Calculated properties

At the DFT (LDA) level, a superlattice built from repeated rutile TiO$_{2}$/SiO$_{2}$ (001) bilayers (3 and 3 cation planes in turn, stress-free, space group Amm2, the ideal rutile cell's axes a ≤ b, single domain at 0 K and fixed strain) (remark: the same calculation in r2SCAN+rVV10 missed its lab check; the cell is polar, so this may be a frozen ferroelectric's response; undoped rutile TiO2 comes out much too soft) shows an average static dielectric constant of 31.3, a total (electronic + ionic) out-of-plane dielectric constant of 21.9, a static dielectric constant along a of 36.0, a b-axis static dielectric constant of 36.0 and an ε$_{c}$(0) of 21.9. According to DFT (r2SCAN), Hf$_{0.5}$Zr$_{0.5}$O$_{2}$ with the monoclinic P21/c structure and dual cation substitution by Y (6.25%) and Ta (6.25%) (clamped to the polar phase's (001) plane at 0% biaxial strain, in its own lowest orientation, one quasi-random Hf14Zr14Y2Ta2O64 cell) (remark: not checked against measurements) has a one third of the trace of the static dielectric tensor at fixed strain of 19.4, a clamped static out-of-plane κ for the long axis along the film normal and the 2-fold axis in the film plane of 16.1, an average ion-clamped dielectric constant ε$_{∞}$ of 4.74, a minimum principal value of the static relative permittivity tensor at fixed strain of 15.8, a median principal value of the static relative permittivity tensor, constant strain of 21.1 and a largest principal static dielectric constant at fixed strain of 21.5.